DFT results

Formula  System  Functional  Remark  Log10 of the uptake rate on Cu(111) over that on SiO2 (550 °C)
bare Cu(111) versus amorphous SiO2 with 4.1 OH per nm²  initial uptake of MoCl5 after the inhibitor butylphosphonic acid (100 Pa; a full layer wherever it stays), precursor at 10 Pa  transition-state theory on rev-vdW-DF2//r²SCAN+rVV10 (no better than guessing on published processes)  this method missed its lab check on sticking probabilities; first steps on ideal surfaces, not a film's selectivity; one patch of a glass that a learned potential made; the slab has a lower form; this approach missed its lab check on selectivity; uptake on Cu(111) is rough; uptake on SiO2 is rough  4.3